C40 NbSi2(0001) (P6_422), 8.8 Å thick film by DFT (PBE) (remark: doubtful: it includes the strain energy of another functional's geometry) => surface energy σ 2.22 J/m^2
SnSi4C5 (Cm) by PBE0 => calculated maximum bandgap in the neighbourhood of the Fermi energy 2.558 eV, calculated occupied-unoccupied gap 2.558 eV